Calculated properties

Ga₅AlSn in P4/mmm, neutral point defect Ga(Sn), periodic cell with 28 atoms
functional: r2SCAN+SOC
density of states within about 0.4 eV of the Fermi energy: 0.374 states/eV per atom

Ti₃SiN₂ in P6₃/mmc, point defect Al(Si), on 1 of 8 sublattice sites
functional: HISS
density of states within about 0.4 eV of the Fermi energy: 0.250 states/eV per atom

SrPdAu4 in P-6m2, neutral Pd-on-Au antisite (8-fold site), 36-atom cell
functional: GGA-PBEsol
remark: doubtful
density of states within about 0.4 eV of the Fermi energy: 0.247 states/eV per atom

CuS₂ in Pa3̄, neutral point defect V(Cu), periodic cell with 24 atoms
functional: r²SCAN
remark: doubtful: the average over energy may be far from the value at the Fermi level itself, and can even change the other way
density of states within about 0.4 eV of the Fermi energy: 0.480 states/eV per atom

Mg₃TiRh₄ in P4/mmm, point defect Cu(Rh), on 1 of 16 sublattice sites
functional: r2SCAN+D3(BJ)
density of states within about 0.4 eV of the Fermi energy: 0.322 states/eV per atom

Nb₃Si₂ in P4/mbm, point defect Li(Si), with 6.25% lithium
functional: HSE
density of states within about 0.4 eV of the Fermi energy: 0.404 states/eV per atom

TiNbCo8Al2 in P3m1, neutral Al-on-Co antisite (site 4 of 4), 36-atom cell
functional: GGA-PBEsol
density of states within about 0.4 eV of the Fermi energy: 1.193 states/eV per atom
spin polarisation in the vicinity of the Fermi level: -13.62 %
total spin magnetic moment of the cell: 9.951 Bohr magnetons
maximum site-projected spin moment: 0.945 Bohr magnetons

Nb₂WSiGe in Pmc2₁
functional: revTPSS
density of states within about 0.4 eV of the Fermi energy: 0.603 states/eV per atom

HfTi₄NbN₆ in P3m1, neutral point defect Hf(Ti) (site 1 of 4), periodic cell with 48 atoms
functional: HSE
density of states within about 0.4 eV of the Fermi energy: 0.330 states/eV per atom

Y₈Si₅As in I4̄, neutral point defect V(Y) (site 1 of 2), periodic cell with 28 atoms
functional: r2SCAN+rVV10
density of states within about 0.4 eV of the Fermi energy: 0.327 states/eV per atom

Pt₂Si₃ in P6₃/mmc, point defect Rh(Si) (6-fold site), with 16.7% rhodium
functional: r2SCAN+SOC
density of states within about 0.4 eV of the Fermi energy: 0.374 states/eV per atom

RuZn6 in Fm-3m
functional: BEEF-vdW
density of states within about 0.4 eV of the Fermi energy: 0.352 states/eV per atom

ScHfSb in P4/nmm, point defect Sn(Sb), on 1 of 8 sublattice sites
functional: vdW-DF-C09
density of states within about 0.4 eV of the Fermi energy: 0.793 states/eV per atom

WSn3S5Se3 in Cm
functional: HSE
density of states within about 0.4 eV of the Fermi energy: 0.326 states/eV per atom

RhPt₃Al₄ in R3
functional: HSE
density of states within about 0.4 eV of the Fermi energy: 0.363 states/eV per atom

CaRh₃O₄ in Pm3̄n, neutral point defect V(Rh), periodic cell with 32 atoms
functional: HSE
remark: doubtful: the average over energy may be far from the value at the Fermi level itself, and can even change the other way
density of states within about 0.4 eV of the Fermi energy: 0.430 states/eV per atom